Calculated properties

Task: estimate the r2SCAN ΔSCF result for a Zn atom (with a share of the trapped electrons; neighbours O at 1.90, 2.02 and 2.09 Å; nearest metal Ga at 2.46 Å; 1.81 Å from the defect) at an O vacancy with one H 2.1 Å away (charge -1; as H on metal; the missing O was bonded to 1 Ga and 3 Zn; the metals nearest to the vacant site are Ga at 1.5 Å, Zn at 1.7 Å, Zn at 1.8 Å, Zn at 2.0 Å and Zn at 3.3 Å) in amorphous phase of In-Ga-Zn-O with 1:1:2 cation stoichiometry (remark: not checked against measurements; a learned potential made the glass; it may ionize in a larger cell; metals trap two of the electrons, and in HSE06 such forms are almost never as stable as charge +1; without the cell's charged background, about 0.2 eV higher per unit of positive charge).
Answer: Zn 2p binding energy relative to the average for zinc in the defect-free film -0.01 eV

Task: estimate the r2SCAN on HSE06 geometries result for aluminum-site sodium (NaAl) in AlN (aluminum nitride) (charge 0, spin 1, about Cs symmetry, nucleus: Al with 4 N at 1.87 to 1.88 Å, 1.88 Å from the atom with the most spin, mean of 2 alike).
Answer: aluminum-27 nuclear quadrupole coupling eQV_zz/h 3.38 MHz and site spin magnetisation (Voronoi-cell integration) -0.004 electrons

Task: estimate the LAK on r2SCAN geometries result for a Ga atom (bonded to 4 O; 3.75 Å from the defect) at an O vacancy (charge 0; the missing O was bonded to 3 Ga; nearest metals Ga at 1.5 Å, Ga at 1.6 Å, Ga at 2.1 Å, Ga at 3.3 Å and Ga at 3.4 Å) in amorphous In-Ga oxide (In:Ga = 1:5) (remark: such values missed their lab check; a learned potential made the glass; the sign means little, as η is near 1).
Answer: ⁷¹Ga quadrupole coupling constant (C_Q) 23.9 MHz

Task: estimate the r²SCAN result for hexagonal Al0.75Sc0.25N (layered, basal planes fixed flat) with site occupancies of 2.08% Be (cation) and 2.08% O (anion) (zero stress, one Al35Sc12BeN47O special quasirandom structure (SQS)) (remark: not checked against measurements).
Answer: a lattice parameter 3.391 angstrom and lattice parameter c 4.260 angstrom

Task: estimate the optB86b-vdW on r2SCAN geometries result for chromium diffusion via vacancies in Al3Ni2 (#164) (at an Al lattice site with a paired Al vacancy, rich limits bounded by the pure elements or by spontaneously forming vacancies, no competing compounds included) (remark: the same calculation in r2SCAN missed its lab check; an upper bound; diffusion in real samples may be far faster).
Answer: Ea for diffusion, equilibrium cv, Ni-rich 2.48 eV and Ea for diffusion, equilibrium cv, Al-rich 3.51 eV

Q: What does a mean-field microkinetic model on optB88-vdW//rev-vdW-DF2 (worse than guessing on published processes) give for thermal ALD of TiSi2 on Si-terminated C49-TiSi2(021) (axes a < c < b) from Ti(CH3)Cl3, then SiH3CH3 (doses: 10 Pa for 2 s then 100 Pa for 10 s, with 5 s purges) (remark: this model missed its lab check; the model has no sink for the precursor's carbon, so any that stays limits growth; saturation is unsure, as dense layers rebuild the surface; no growth of TiSi2, with solid C favoured; that may be false, as this functional puts deposition too far uphill)?
A: The net growth per cycle (GPC) of Si at 400 °C is 0.00 atoms/nm² and the net growth per cycle (GPC) of Ti at 400 °C is 0.00 atoms/nm².

Q: What does rev-vdW-DF2 give for the reaction Hf(N(CH3)2)4(NH)* → Hf(HN(CH3)2)(N(CH3)2)3N* on Hf/N-terminated HfN(100) (remark: this method puts whole depositions too far uphill)?
A: The ΔEr (each adsorbed species calculated separately) is 0.73 eV.

Task: estimate the DD-RSH-CAM result for bismuth-site vanadium in rhombohedral bismuth selenide (remark: this method missed its lab check on levels).
Answer: zero-phonon line (ZPL) for electron capture at q = 0 0.46 eV, reorganisation energy λ for electron capture by a centre of charge 0 0.32 eV, average phonon energy for electron capture in charge state 0 18 meV, Huang–Rhys factor S (lower bound, electron capture, q = 0) 18.1 and classical energy barrier to non-radiative electron capture by the defect in charge state 0 0.02 eV

Task: estimate the r²SCAN result for aluminum-site manganese (MnAl) in AlSb (aluminum antimonide) (defect charge -1, spin magnetic moment 5 μB).
Answer: on-site IFC of Mn (isotropic) 6.5 eV/Å²

Task: estimate the r²SCAN result for near-interface O vacancy in Al2SiO5/GaN(0001) (2.4 Å into the amorphous Al2SiO5 from interface 1, the Ga face, (0001), of GaN against Al2SiO5, total charge 0, reaction: Si-Si + H2 → Si-H + H-Si) (remark: one path at one site in one model; not checked against measurements).
Answer: apparent activation energy relative to the separated neutral site and gas-phase H2 1.64 eV and final-state energy on the reaction path, measured from the unreacted neutral site and isolated H2 -0.85 eV

Q: What does LAK on r2SCAN geometries give for a Ga atom (with a share of the trapped electrons; neighbours O at 1.88, 1.88 and 1.97 Å; nearest metal Ga at 2.45 Å; 3.74 Å from the defect) at interstitial H (charge -1; as a hydroxyl; nearest metals Ga at 2.3 Å, Ga at 2.5 Å, Ga at 2.7 Å, Ga at 2.8 Å and Ga at 3.0 Å) in amorphous Ga2O3 (remark: such values missed their lab check; a learned potential made the glass; metals trap two of the electrons; includes a lasting rearrangement of the glass)?
A: The ⁷¹Ga quadrupole coupling constant (C_Q) is 25.5 MHz and the quadrupolar asymmetry is 0.56.

Q: What does ωB97M-V//r2SCAN+rVV10 give for EtSH adsorbed on α-cristobalite SiO2(101) with 4.9 Cl per nm² (molecular adsorption, coverage 0.61 nm⁻²) (remark: not checked against measurements)?
A: The ΔE_ads (negative means binding) is -0.34 eV.

Task: estimate the HSE06 ΔSCF on r2SCAN+rVV10 geometries result for an O atom (bonded to C, and to Ti of the surface) of intact adsorbed CoCp(CO)2 on clean anatase-TiO2(101) slab (at a coverage of 0.86/nm²) (remark: not checked against measurements).
Answer: core-level O 1s binding-energy shift (relative to O bonded to C in gaseous CoCp(CO)2) -0.14 eV

Task: estimate the transition-state theory on r2SCAN+rVV10 result for Co/Ru(2 ML)/Ir(111) (single adatom, pseudomorphic film) (remark: not checked against measurements; the added element's arrangement is assumed).
Answer: rate constant k_hop(25 °C) per path, easiest direction 1.7e+08 s⁻¹, rate constant k_hop(100 °C) per path, easiest direction 1.2e+09 s⁻¹, rate constant k_hop(250 °C) per path, easiest direction 1.2e+10 s⁻¹ and rate constant k_hop(400 °C) per path, easiest direction 4.1e+10 s⁻¹

Task: estimate the PBEsol ΔSCF on r2SCAN+rVV10 geometries result for a C atom (bonded to H and 2 C; one of 4 alike) of intact adsorbed HfCp(NMe2)3 on hydroxylated wurtzite ZnO(0001) (5.6 bridging OH/nm²) (at a coverage of 0.92/nm²) (remark: not checked against measurements; the slab has an unscreened polarization field; partly dissociated, with a bond stretched by over 18%; a bond of the surface opens).
Answer: C 1s chemical shift ΔEb against C with H, 2 C and Hf neighbours in HfCp(NMe2)3 vapour -3.56 eV

Q: What does PBEsol give for the band of the Zr-O stretch of OH bonded to Hf and Zr (one mode per cell) at the reacting site after the step O-HfCl3* + H2O → O-HfCl2(OH)* + HCl (earlier: HfCl4 binds at O-H and loses Cl as HCl) on hydroxylated (-111)-oriented monoclinic ZrO2 surface with 4.5 × 10¹⁴ bridging OH/cm² (cell area 1.3 nm²) (remark: not checked against measurements; the product may have lower forms; less sure, as it couples to atoms that were held; rough, from few k-points)?
A: The in-plane infrared intensity Ix + Iy per cell is 22 km/mol.